DFT results

Calculations on the initial uptake of isopropoxodimethylaluminium after the inhibitor (dimethylamino)trimethylsilane (100 Pa; a full layer wherever it stays) on clean copper (111) versus OH-terminated amorphous SiO2 (4.1 OH/nm²) (precursor pressure of 10 Pa) with transition-state theory on r²SCAN+rVV10 (no better than guessing on published processes) (remark: this method missed its lab check on sticking probabilities; first steps on ideal surfaces, not a film's selectivity; one patch of a glass that a learned potential made; the reference surface relaxed to a lower form; the slab has a lower form; this approach missed its lab check on selectivity; uptake on Cu(111) may be too high; uptake on SiO2 is rough) yield a log10 of the uptake rate ratio of Cu(111) to SiO2 at 150 °C of 9.7 and a log10 of the uptake rate ratio of Cu(111) to SiO2 at 250 °C of 9.5.